Calculated properties

r2SCAN+rVV10 predicts that MoCl5 adsorbed on a full inhibitor layer of aniline (bound by aniline → C6H6N* + H*; 2.7 per nm²), less one molecule per cell, on pristine NiSi(010) in the Pnma setting, where b is the smallest lattice parameter (cell footprint 1.13 nm²) (remark: the slab has a lower form) has a shortest distance from the molecule's Cl to the surface's Ni of 2.30 Å, a shortest distance from the molecule's Cl to the surface's Si of 2.26 Å, a shortest distance from the molecule's Mo to the surface's Si of 2.43 Å, a precursor Mo height above the top non-hydrogen atom of the undisturbed layer of -2.3 Å and a total Bader charge of the adsorbed molecule of -1.54 e.